formula	case	method	remark	result
methylated amorphous SiO2 (a model of SiOCH), with 2.8 Si-CH3 and 1.4 OH per nm²	reaction O-H* + Ru(chd)(CO)3 → O-Ru(CO)3(chd·H)* (Ru(chd)(CO)3 = tricarbonyl(1,3-cyclohexadiene)ruthenium) at a full inhibitor layer of butylphosphonic acid (bound by BuPO3H2 + OH* → PC4H10O3* + H2O; 0.7 per nm²), 1.45 nm² cell	r2SCAN+rVV10	not checked against measurements; one patch of a glass that a learned potential made; the slab may have a lower form	reaction energy (from the separated reactants to the adsorbed products) 1.63 eV
the reaction Ru(C2H5)Cl3* → RuCl3* + C2H5* on Ru(0001)	-	rev-vdW-DF2	this method puts whole depositions too far uphill	reaction energy (each species adsorbed separately) 0.24 eV
dissociation of adsorbed CCHCH$_{2}$CCCH$_{2}$CHC into adsorbed CCHCH$_{2}$CCCHCHC and H on Rh(211)	-	r2SCAN+rVV10//rev-vdW-DF2	not checked against measurements; the slab's lower magnetic state isn't used	reaction energy (each species adsorbed separately) -0.62 eV
the reaction AlH2F* → AlHF* + H* on Al-terminated RuAl(100)	-	RPBE//rev-vdW-DF2	this method puts whole depositions too far uphill	reaction energy (each species adsorbed separately) 0.46 eV